Computed values

Q: What does PBEsol on HSE06 geometries give for S replacing N neighboring Li replacing Al (SN–LiAl) in wurtzite aluminium nitride (charge +2, spin 3/2, about C3v symmetry, nucleus: Al with 4 N at 1.87 to 1.89 Å, 1.89 Å from the atom with the most spin, mean of 6 alike) (remark: the ground state is unsure; the isotropic part lacks core polarization)?
A: The a$_{iso}$(²⁷Al) is -7.64 MHz and the axial part b of the aluminum-27 hyperfine interaction (A∥ = A$_{iso}$ + 2b) is 0.28 MHz.